C15H15N5O2 (P-1) was studied in r²SCAN+rVV10, where its volume per atom equals 9.2 Å3/atom.
Within r2SCAN meta-GGA, Ti2FeCo3 (P-3m1) is found to have an ε″ (interband, 0.5 eV) of 55, an ε″ (interband, 0.75 eV) of 29, an ε″ (interband, 1 eV) of 16, an ε″ (interband, 1.25 eV) of 13, an ε″ (interband, 1.5 eV) of 18 and an ε″ (interband, 2 eV) of 26.
SrFeF4 (I4/mcm) was studied in HSE06 hybrid DFT, where its calculated minimum direct energy gap equals 4.41 eV.
K3NaCu2P2 (Pm) was studied in r2SCAN meta-GGA, where its volume per atom equals 24.6 Å3/atom.